Crystal  Symmetry  Case  Theory  Remark  Result
orthorhombic NbTa₂Mo₃  Amm2  cell parameters taken from NbW₂Mo₃  LDA  -  average DOS within approximately ±0.2 eV of the Fermi level 0.605 states/eV per atom
hexagonal Ti₃AuN  P6₃/mmc  -  HSE06  -  average DOS within approximately ±0.2 eV of the Fermi level 0.528 states/eV per atom
MoPtNi2  Pmm2  -  PBEsol  -  average DOS within approximately ±0.2 eV of the Fermi level 1.127 states/eV per atom; average electron speed at the Fermi level 2.587 10⁵ m/s; VRH shear modulus G 86.86 GPa; Young's modulus E in the Hill approximation 234.9 GPa; directionally averaged bare plasma frequency 4.498 eV; ρ_0λ averaged over transport directions 7.661 10⁻¹⁶ Ω m²
cubic Mg₂Sc₆BO  Fm3̄m  -  WC  doubtful: the average over energy may be far from the value at the Fermi level itself, and can even change the other way  average DOS within approximately ±0.2 eV of the Fermi level 1.297 states/eV per atom
Cd2SnPbAs4  I-42m  -  BEEF-vdW  -  average DOS within approximately ±0.2 eV of the Fermi level 0.171 states/eV per atom
tetragonal V₃Si₂  P4/mbm  -  LDA  -  average DOS within approximately ±0.2 eV of the Fermi level 0.902 states/eV per atom
TiVSi2  Immm  -  rev-vdW-DF2  -  average DOS within approximately ±0.2 eV of the Fermi level 0.595 states/eV per atom; average electron speed at the Fermi level 4.243 10⁵ m/s
monoclinic Mn₂Fe₃  C2/m  -  HSE06  -  average DOS within approximately ±0.2 eV of the Fermi level 0.299 states/eV per atom; spin polarisation of the electronic states near the Fermi level -10.51 %; highest spin magnetic moment among all atomic sites 4.023 μ_B
tetragonal ScHfZnCd  P4mm  -  LDA  -  average DOS within approximately ±0.2 eV of the Fermi level 0.852 states/eV per atom; average electron speed at the Fermi level 2.364 10⁵ m/s
cubic TaRuNi₄  F4̄3m  -  LDA+SOC  -  average DOS within approximately ±0.2 eV of the Fermi level 1.211 states/eV per atom; highest spin magnetic moment among all atomic sites 0.237 μ_B; largest absolute orbital contribution to an atom's magnetic moment 0.009 μ_B
orthorhombic ordered Mo₀.₅W₀.₅Si₂  Cmmm  cell parameters taken from MoWGe₄  PBEsol  -  average DOS within approximately ±0.2 eV of the Fermi level 0.128 states/eV per atom
In3GaN3Sb  Pm  -  r2SCAN+SOC  -  average DOS within approximately ±0.2 eV of the Fermi level 0.178 states/eV per atom
tetragonal ZrTaNb  I4mm  cell parameters taken from TiTaNb  r2SCAN  -  average DOS within approximately ±0.2 eV of the Fermi level 1.380 states/eV per atom; average electron speed at the Fermi level 3.739 10⁵ m/s; directionally averaged bare plasma frequency 6.212 eV; ab-plane unscreened plasma frequency 6.553 eV; intraband plasma frequency ω_p (E ∥ c) 5.465 eV; ρ_0λ averaged over transport directions 5.901 10⁻¹⁶ Ω m²
hexagonal Zr₂CuZn₆  P6/mmm  cell parameters taken from Zr₂AgZn₆  r2SCAN  -  average DOS within approximately ±0.2 eV of the Fermi level 0.585 states/eV per atom
η-AuSn4  Ccce  -1.6% biaxial strain in the (010) plane  r2SCAN-L  -  average DOS within approximately ±0.2 eV of the Fermi level 0.436 states/eV per atom
CdNi2AuN  P4/mmm  -  LDA  -  average DOS within approximately ±0.2 eV of the Fermi level 0.788 states/eV per atom
BaZn2Sn3  P6/mmm  -  WC  doubtful  average DOS within approximately ±0.2 eV of the Fermi level 0.372 states/eV per atom
CaCu2P  I-4m2  -  rev-vdW-DF2  -  average DOS within approximately ±0.2 eV of the Fermi level 0.501 states/eV per atom; average electron speed at the Fermi level 3.840 10⁵ m/s
orthorhombic HfTaAl₂  Cmmm  cell parameters taken from TiTaAl₂  SCAN  -  average DOS within approximately ±0.2 eV of the Fermi level 0.500 states/eV per atom; average electron speed at the Fermi level 5.491 10⁵ m/s
cubic Rb₂CdF₆  Fm3̄m  -  r2SCAN+SOC  doubtful: a missing or small moment may come from starting with too little spin, or none  average DOS within approximately ±0.2 eV of the Fermi level 0.979 states/eV per atom
orthorhombic Si₂Te  Cmcm  4 GPa  rVV10  -  average DOS within approximately ±0.2 eV of the Fermi level 0.231 states/eV per atom
trigonal Fe₅Pb  P3̄m1  -  LDA  -  average DOS within approximately ±0.2 eV of the Fermi level 0.717 states/eV per atom; spin polarisation of the electronic states near the Fermi level -29.79 %; highest spin magnetic moment among all atomic sites 2.520 μ_B
orthorhombic ordered PbGe₀.₅Sn₀.₅  Pmm2  -  HISS  -  average DOS within approximately ±0.2 eV of the Fermi level 0.154 states/eV per atom
ZrAu3  P63/mmc  -  r2SCAN-L  -  average DOS within approximately ±0.2 eV of the Fermi level 0.688 states/eV per atom